First-principles data

C2/c LiTa3O8(110) on P-4m2 AlInAs2(100) [zincblende (110)]; r2SCAN+rVV10 with HSE06 band edges; valence offset (film less substrate): -4.01 eV; conduction offset (film less substrate): -0.506 eV
R-3m RbLuO2(10-14) on P63/mmc WSe2(0001), fit 2; r2SCAN+rVV10 with HSE06 band edges; valence offset (film less substrate): -0.243 eV; conduction offset (film less substrate): 3.51 eV
HfS2 (0001)/Cs2ZrCl6 (111) interface; r2SCAN+rVV10 with HSE06 band edges; valence offset (film less substrate): 0.960 eV; conduction offset (film less substrate): -2.12 eV
BaSe (100)/AgBr (100) interface; r2SCAN+rVV10 with HSE06 band edges; valence offset (film less substrate): -0.424 eV; conduction offset (film less substrate): 0.300 eV
BaF2 (111)/MgSe (100) interface; r2SCAN+rVV10 with HSE06 band edges; valence offset (film less substrate): -4.84 eV; conduction offset (film less substrate): 1.45 eV
InAs (110)/KHgF3 (110) interface; r2SCAN+rVV10 with HSE06 band edges; valence offset (film less substrate): 0.938 eV; conduction offset (film less substrate): -0.938 eV
Cs2HgO2 (001)/InAs (110) interface, coincidence cell 2; r2SCAN+rVV10 with HSE06 band edges; valence offset (film less substrate): 0.489 eV; conduction offset (film less substrate): 3.61 eV
XeIF7 (112)/Cu2O (110) interface; r2SCAN+rVV10 with HSE06 band edges; valence offset (film less substrate): -2.46 eV; conduction offset (film less substrate): 0.285 eV
Mg3Sb2 (0001)/cubic ZnS (100) interface; r2SCAN+rVV10 with HSE06 band edges; valence offset (film less substrate): 2.16 eV; conduction offset (film less substrate): -0.722 eV
Cu2CdSiSe4 (010)/Sr4P2O (110) interface; r2SCAN+rVV10 with HSE06 band edges; valence offset (film less substrate): -1.45 eV; conduction offset (film less substrate): -1.78 eV
P-3m1 Ge2As2Te5(0001) on F-43m GaAs(111)B; r2SCAN+rVV10 with HSE06 band edges; valence offset (film less substrate): -0.364 eV; conduction offset (film less substrate): -1.22 eV
AgYTe2 (100)/RbBr (100) interface, coincidence cell 2; r2SCAN+rVV10 with HSE06 band edges; valence offset (film less substrate): 0.771 eV; conduction offset (film less substrate): -3.15 eV
hexagonal CuI (0001)A/WS2 (0001) interface; r2SCAN+rVV10 with HSE06 band edges; valence offset (film less substrate): 0.526 eV; conduction offset (film less substrate): 1.62 eV
SrTiN2 (001)/CuInS2 (110) interface; r2SCAN+rVV10 with HSE06 band edges; valence offset (film less substrate): 0.593 eV; conduction offset (film less substrate): 1.32 eV
Pnma LaAsTe(001) on Fd-3m Si(100), fit 3; r2SCAN+rVV10 with HSE06 band edges; valence offset (film less substrate): 0.328 eV; conduction offset (film less substrate): -0.333 eV
I41/a CaWO4(001) on P-43m Cu3NbS4(100); r2SCAN+rVV10 with HSE06 band edges; valence offset (film less substrate): -2.63 eV; conduction offset (film less substrate): 0.371 eV
InP (100)/CaHBr (001) interface; r2SCAN+rVV10 with HSE06 band edges; valence offset (film less substrate): 2.44 eV; conduction offset (film less substrate): -1.33 eV
F-43m GaN(110) on C2/m Ga2O3(100); r2SCAN+rVV10 with HSE06 band edges; valence offset (film less substrate): 2.22 eV; conduction offset (film less substrate): 1.06 eV [observed: the interface of Ga2O3 with GaN: conduction band offset = 0.1 eV (in size, 298 K, beta-Ga2O3 formed by thermal oxidation of GaN); the interface of GaN with Ga2O3: valence band offset = 1 eV (GaN's edge is the higher, electron-beam evaporated Ga2O3, XPS)]
Fm-3m Na2S(110) on C2/m Y2Si2O7(010); r2SCAN+rVV10 with HSE06 band edges; valence offset (film less substrate): 1.15 eV; conduction offset (film less substrate): -1.88 eV
KNdS2 (10-14)/hexagonal MoTe2 (0001) interface; r2SCAN+rVV10 with HSE06 band edges (remark: 4f levels left out); valence offset (film less substrate): -0.407 eV; conduction offset (film less substrate): 1.46 eV
NaBr (110)/Ge (110) interface, coincidence cell 3; r2SCAN+rVV10 with HSE06 band edges; valence offset (film less substrate): -3.66 eV; conduction offset (film less substrate): 1.01 eV
RuSb2 (010)/InGaZnO4 (11-20) interface; r2SCAN+rVV10 with HSE06 band edges; valence offset (film less substrate): 2.39 eV; conduction offset (film less substrate): -0.0752 eV
Pnma La2TiO5(001) on Pnma SrH2(100); r2SCAN+rVV10 with HSE06 band edges; valence offset (film less substrate): -1.44 eV; conduction offset (film less substrate): -0.558 eV
HgCdO2 (100)/SnO2 (110) interface; r2SCAN+rVV10 with HSE06 band edges; valence offset (film less substrate): 1.92 eV; conduction offset (film less substrate): 0.914 eV